With r2SCAN, we obtain for Sc2Ga2Al (Fdd2) a density of states at the Fermi energy of 0.67 per eV per atom.
Calculations on HgGaSCl (P3m1, trigonal) with r2SCAN+rVV10 yield an E_hull of 57 meV per atom, a cohesive energy (E_coh) of 2.80 eV atom⁻¹, a density of 5.50 g cm⁻³ and a DFT+SOC formation energy of -0.742 eV atom⁻¹.
With r2SCAN, we obtain for yttrium ruthenium aluminum carbide (Y2RuAlC) (P4/mmm, tetragonal) an avg. Im ε_inter for λ from 800 to 2500 nm of 23.
With r2SCAN+U, we obtain for In2Nb6VCl18 (R-3) an average electron effective mass of 15.00 m_e.
Calculations on rubidium nickel vanadium oxide (RbNiVO4) (R-3, rhombohedral) with r2SCAN+U yield an E_form of -2.10 eV atom⁻¹.
Calculations on YScPdGa (Amm2) with r2SCAN yield an ε″ (interband, 0.5 eV) of 39, an ε″ (interband, 0.75 eV) of 47, an ε″ (interband, 1 eV) of 44, an ε″ (interband, 1.25 eV) of 28, an ε″ (interband, 1.5 eV) of 19 and an ε″ (interband, 2 eV) of 18.
With r2SCAN, we obtain for ZnSO4 (Cmcm, orthorhombic) a compression modulus of 79 GPa.
Calculations on CsCuPSe3 (P21/c) with r2SCAN+rVV10 yield an E_hull of 0.0 meV per atom, a cohesive energy (E_coh) of 3.40 eV atom⁻¹ and a density of 4.62 g cm⁻³.
With r2SCAN shifted to the HSE06 gap, we obtain for Zn3(HPO4)(SeO3)2·H2O (P-1, triclinic) a direct absorption onset at α = 1 μm⁻¹ of 6.34 eV, a theoretical onset–gap separation (E_onset − E_gap) of 0.17 eV, a direct absorption onset at α = 10 μm⁻¹ of 6.60 eV, a direct absorption coefficient at 589 nm of 0.00 per μm and a theoretical maximum power conversion efficiency of a 0.5 μm thick solar cell from direct absorption of 0.0 %.
With r2SCAN, we obtain for chromium germanide (Cr5Ge3) (I4/mcm, tetragonal) a per-atom electron population of the occupied Cr(3d) states of 5.0, an occupied Cr 3d band center relative to the Fermi level of -2.38 eV, a per-atom electron population of the occupied Ge(4s) states of 1.4, an occupied Ge 4s band center relative to the Fermi level of -9.45 eV, a per-atom electron population of the occupied Ge(4p) states of 3.1 and an occupied Ge 4p band center relative to the Fermi level of -3.88 eV.
With r2SCAN, we obtain for YFe6Ge6 (P6/mmm) an elastic shear modulus of 82.2 GPa, an elastic modulus (E) of 203 GPa, a Poisson coefficient of 0.24, a density of 7.68 g cm⁻³, a hydrostatic bulk modulus of 127 GPa and a universal anisotropy index A^U of 0.31.
With HSE06, we obtain for thallium beryllium tin selenide (Tl2BeSnSe4) (I-4, tetragonal) a theoretical band gap of 1.98 eV.
Calculations on PbCe4S8 (C2/m) with r2SCAN+rVV10 yield an avg. Bader vol. (Pb) of 25.2 Å3, an avg. Bader vol. (Ce) of 19.9 Å3 and an avg. Bader vol. (S) of 34.8 Å3.
Calculations on Mn2Ir5GeB2 (P4/mbm, tetragonal) with r2SCAN yield an average Mn Bader charge of 1.08 e, an average Ir Bader charge of -0.62 e, an average Ge Bader charge of 0.60 e and an average B Bader charge of 0.17 e.
With r2SCAN, we obtain for the Sc-Zr-Pd-Cu compound ScZrPdCu (F-43m, cubic) a ħω_p of 3.98 eV, a root mean square (RMS) electron velocity on the Fermi surface of 3.58 ×10⁵ m/s and a bulk resistivity × electron mean free path of 11.8 ×10⁻¹⁶ Ω m².
With r2SCAN, we obtain for cesium tantalum vanadium oxide (CsTaV2O8) (P21/m, monoclinic) a theoretical min. direct gap (incl. SOC) of 3.15 eV.
With r2SCAN+U, we obtain for potassium neptunium bromide (K3NpBr6) (P21/c, monoclinic) an E_hull of 22 meV per atom and a density of 3.71 g cm⁻³.
With r2SCAN+rVV10, we obtain for La5Sn2NTe (P4/mmm) a La 5d partial density of states at the Fermi level per eV per La atom of 1.23, a La 4f partial density of states at the Fermi level per eV per La atom of 0.13, a Sn 5s partial density of states at the Fermi level per eV per Sn atom of 0.007, a Sn 5p partial density of states at the Fermi level per eV per Sn atom of 0.27, a N 2p partial density of states at the Fermi level per eV per N atom of 0.043 and a Te 5s partial density of states at the Fermi level per eV per Te atom of 0.001.
With r2SCAN+U+rVV10, we obtain for rubidium potassium copper chloride (Rb2KCu2Cl7) (I4/mmm, tetragonal) an average Rb Bader charge of 0.87 e, an average K Bader charge of 0.88 e, an average Cu Bader charge of 0.96 e and an average Cl Bader charge of -0.65 e.
Calculations on C4H8N2O3 (P21) with r2SCAN+rVV10 yield a B/G of 2.10, a speed of longitudinal sound waves of 5.24 km s⁻¹, a transverse sound velocity of 2.83 km s⁻¹, an average sound speed v_avg of 3.16 km s⁻¹, a Debye temperature TD of 474 K and a minimum lattice thermal conductivity of 1.5 W m-1 K-1.
Calculations on Fe(NH3)2PO4 (Pnma) with r2SCAN+U yield an average Fe Bader charge of 1.99 e, an average P Bader charge of 3.88 e, an average O Bader charge of -1.52 e, an average N Bader charge of -1.20 e and an average H Bader charge of 0.44 e.
Calculations on the La-Ir-Pt-Ga compound La2Ir3PtGa4 (P-4m2, tetragonal) with r2SCAN yield an E_form of -0.87 eV atom⁻¹.
With r2SCAN+rVV10, we obtain for BaAl2Br8 (P2/c) a per-atom electron population of the occupied Ba(5p) states of 6.0, a centre of gravity of the occupied Ba 5p states with respect to the top of the valence band of -11.35 eV, a per-atom electron population of the occupied Al(3p) states of 1.6, a per-atom electron population of the occupied Br(4p) states of 5.5 and a centre of gravity of the occupied Br 4p states with respect to the top of the valence band of -1.35 eV.
Calculations on Ba6PS2At3 (C2/m) with r2SCAN+rVV10 yield an average Ba Bader charge of 1.28 e, an average P Bader charge of -2.00 e, an average S Bader charge of -1.57 e and an average At Bader charge of -0.85 e.